compound  system  functional  remark  result
bare NiAl(110)  surface Al atom (bonded to 6 Ni and 3 Al, and to O of the adsorbate; 0.2 Å above the adsorbate-free surface's top heavy atom) beside intact adsorbed MoOCl4, coverage 1.08 per nm²  PBEsol ΔSCF on r2SCAN+rVV10 geometries  its lab check passed, but had no case like this; may be in another magnetic state; at best metastable, as a reacted form is lower  ΔBE(Al 2p3/2) vs. the substrate peak 0.32 eV
bare RuAl(110) surface  surface Al atom (bonded to 6 Ru and 3 Al, and to O of the adsorbate; level with the adsorbate-free surface's top heavy atom; one of 2 alike) beside intact adsorbed acetone, θ = 1.00 nm⁻²  r2SCAN ΔSCF on r2SCAN+rVV10 geometries  its lab check passed, but had no case like this  ΔBE(Al 2p3/2) vs. the substrate peak 0.64 eV; Al 2p3/2 core-level shift excluding final-state screening, relative to the same line of the substrate 0.79 eV; final-state (screening) contribution to the Al 2p3/2 binding energy shift from the substrate line -0.15 eV
F-terminated amorphous Al2O3 (7.2 F nm⁻²)  surface Al atom (bonded to F and 3 O, and to C of the adsorbate; 1.4 Å below the adsorbate-free surface's top heavy atom) beside intact adsorbed AlEt3, θ = 0.90 nm⁻²  PBEsol ΔSCF on r2SCAN+rVV10 geometries  its lab check passed, but had no case like this; one small patch, and a learned potential made the glass; the surface is metastable, as it has a lower form; partly dissociated, with a bond stretched by over 18%; a bond of the surface opens  ΔBE(Al 2p3/2) vs. the substrate peak -0.34 eV
bare AlN(10-10) surface  surface Al atom (bonded to 3 N, and to O of the adsorbate; level with the adsorbate-free surface's top heavy atom; Al-N 1.80 to 1.90 Å, Al-adsorbate O 1.86 Å) beside reacted acetic acid (split into C2H3O2 (on Al) and H (on N)), θ = 1.08 nm⁻²  PBEsol ΔSCF on r2SCAN+rVV10 geometries  its lab check passed, but had no case like this; other products may be lower  ΔBE(Al 2p3/2) vs. the substrate peak 0.41 eV